Calculated properties

Calculations on Y3PdIn2Al3 [P-62m, No. 189] with DFT (PBEsol) yield a volume of 21.3 A^3/atom. Calculations on the point defect Hg_Au in Mg2PdAu4Zn [P4/mmm, No. 123] (1 in 16) with DFT (PBEsol) yield a ΔE_sub of 0.42 eV. Calculations on a neutral C-on-N antisite in NbMo3C2N2 [P-6m2] (32-atom cell) with r2SCAN+D3(BJ)-ATM yield a DOS near E_F (about ±0.4 eV) of 0.262 states/eV per atom. Calculations on Cd substituting for Ag in La5Ag [P4/mmm] (1 in 4) with r2SCAN meta-GGA yield a DOS near E_F (about ±0.4 eV) of 1.376 states/eV per atom. With r2SCAN meta-GGA, we obtain for the (10-10) face of UCuGa [P63/mmc, No. 194] (4.0 Å film) (remark: doubtful: it includes the strain energy of another functional's geometry) a surface energy of 1.53 J/m2. Calculations on the (110) face of MgZr3Ti2 [P4/mmm, No. 123] (8.5 Å film) with DFT-LDA (remark: doubtful: it includes the strain energy of another functional's geometry) yield a surface energy of 1.81 J/m2. Calculations on Mg3PtAl3Ge2 [P-62m] with PET-OMAD-S (machine-learned potential) yield a polycrystalline shear modulus in the Voigt-Reuss-Hill approximation of 42.72 GPa, an E_VRH of 109.2 GPa, a C11 of 136.5 GPa, a C12 of 52.78 GPa, a C13 of 56.73 GPa and a C33 of 130.9 GPa. With DFT (PBEsol), we obtain for the (110) face of KAg3Te2 [C2/m, No. 12] (4.3 Å film) an E_vac − E_CBM of 2.73 eV. With r2SCAN+SOC, we obtain for the point defect Ba_Rh^{×} (5-fold site) in BaRh6Ge4 [P-6m2, No. 187] (33-atom cell, from the pure elements) (remark: doubtful: it includes the strain energy of another functional's geometry) a formation enthalpy of 4.53 eV. With r2SCAN+rVV10, we obtain for the point defect Ti_Mo^{×} (next to 6 Mo and 2 Ti) in TiMo8 [I4/mmm, No. 139] (27-atom cell) a DOS near E_F (about ±0.4 eV) of 0.578 states/eV per atom. With DFT (PBEsol), we obtain for As substituting for Te (site 1 of 4) in Cd3STe2 [P1] (1 in 8) a ΔE_sub of 1.27 eV. With DFT (PBEsol), we obtain for the point defect V_O^{×} (site 8 of 8) in CsH5P2O8 [P-1, No. 2] (32-atom cell) a theoretical maximum gap around the Fermi energy of 5.770 eV and a theoretical energy gap between occupied and unoccupied states of 5.770 eV.